Rh5ZnB2 [Immm]
functional: DFT-r2SCAN
maximum ρλ over the transport axes: 13.6 ×10⁻¹⁶ Ω m²

Ag7Ga5 [C2/m]
functional: DFT-r2SCAN
maximum ρλ over the transport axes: 14.5 ×10⁻¹⁶ Ω m²

Ca3Au6Zn5 [Pmmn]
functional: DFT-r2SCAN
maximum ρλ over the transport axes: 29.7 ×10⁻¹⁶ Ω m²

Mg5CrRh6 [Immm]
functional: DFT-r2SCAN
maximum ρλ over the transport axes: 18.9 ×10⁻¹⁶ Ω m²

HfTi2Ta [P4/mmm]
functional: DFT-r2SCAN
maximum ρλ over the transport axes: 19.3 ×10⁻¹⁶ Ω m²

Yb3Ge8 [P-1]
functional: DFT-r2SCAN
maximum ρλ over the transport axes: 40.9 ×10⁻¹⁶ Ω m²

LaNiCu2Al4 [R-3m]
functional: DFT-r2SCAN
maximum ρλ over the transport axes: 32.1 ×10⁻¹⁶ Ω m²

La3Th2UN6 [C2/m]
functional: DFT-r2SCAN
maximum ρλ over the transport axes: 37.0 ×10⁻¹⁶ Ω m²